{"formula": "Mn₇Ga₃Al₂", "sg": "P4/mmm, tetragonal", "xc": "r²SCAN", "V/N [A^3/atom]": 14.0}
{"formula": "LiMn₄C₃", "sg": "P4/mmm, tetragonal", "xc": "r²SCAN", "remark": "the magnetic order is undecided", "maximum magnetic moment on an individual atom [Bohr magnetons]": 1.96, "saturation magnetisation μ_0M_s [T]": 0.00, "magnitude of the spin polarisation P at the Fermi energy [%]": 0.00, "E(lowest non-FM order) − E(FM) [meV per magnetic atom]": -1}
{"formula": "SrZnSb₃", "sg": "C2/m, monoclinic", "xc": "r²SCAN", "calculated density [g/cc]": 5.91, "formation energy with respect to competing phases [meV/atom]": 1, "cohesive energy of the solid [eV/atom]": 2.73, "N(EF) [per eV per atom]": 0.08}
{"formula": "ScRh₃O₆", "sg": "P2₁/c, monoclinic", "xc": "r²SCAN", "calculated density [g/cc]": 6.97, "formation energy with respect to competing phases [meV/atom]": 14, "cohesive energy of the solid [eV/atom]": 5.36}
{"formula": "TiGeO₄", "sg": "P2₁/c, monoclinic", "xc": "r²SCAN", "calculated density [g/cc]": 5.18, "formation energy with respect to competing phases [meV/atom]": 46, "cohesive energy of the solid [eV/atom]": 5.85}
{"formula": "FeB2", "sg": "Pmmn", "case": "compare: mixture", "xc": "PBEsol against the same mixture relaxed again", "ΔE vs. competing-phase mixture (PBEsol) [meV/atom]": -37}
{"formula": "K₄Na₂Co₂O₅", "sg": "P4₂/mnm, tetragonal", "xc": "r²SCAN+U", "V/N [A^3/atom]": 18.2}
{"formula": "CrHf₇N₄", "sg": "Pm, monoclinic", "case": "double counting: following, bands: pbesol, kelvin: 600", "xc": "PBEsol+DMFT at 600 K, paramagnetic", "DMFT bandgap Eg in the PM phase [eV]": 0.0, "m*/m_DFT from DMFT": 1.25, "DMFT Sommerfeld coefficient per mole of formula units [mJ/(mol K²)]": 16.7, "largest persistent on-site moment along one axis in the paramagnetic DMFT solution [Bohr magnetons]": 0.84, "largest single-axis instantaneous local moment from dynamical mean-field theory [Bohr magnetons]": 2.30}
{"formula": "La6VN", "sg": "Cmcm", "xc": "r²SCAN", "maximum magnetic moment on an individual atom [Bohr magnetons]": 0.81, "saturation magnetisation μ_0M_s [T]": 0.00, "magnitude of the spin polarisation P at the Fermi energy [%]": 0.00}
{"formula": "Ge₂SiO₆", "sg": "C2, monoclinic", "xc": "HSE", "V/N [A^3/atom]": 13.7}
{"formula": "In₁₃P₁₁S₃", "sg": "P3, trigonal", "xc": "r²SCAN", "net magnetic moment μ [μB per atom]": 0.00}
{"formula": "MgHfZn₂", "sg": "P3m1, trigonal", "xc": "r²SCAN", "remark": "the magnetic order is undecided", "net magnetic moment μ [μB per atom]": 0.13}